Computed values

At the rev-vdW-DF2 level, loss of one H atom from adsorbed AlH(CH3O) to the surface, forming Al(CH3O)* and H*, on Al-terminated Al3Ta(110) (remark: this method missed its lab check; the saddle is mainly another motion than the bond's breaking; the top lies below the separated reactants or products) shows a forward activation barrier from the adsorbed reactant of 0.78 eV.
According to optB88-vdW//rev-vdW-DF2, the reaction iPr-amd* → CH3CH(CH3)NCCH3* + CH3CH(CH3)N* on Al-terminated θ-CuAl2(001) (iPr-amd: N,N'-diisopropylacetamidinate) (remark: the same calculation in rev-vdW-DF2 missed its lab check) has a forward activation barrier from the adsorbed reactant of 0.30 eV.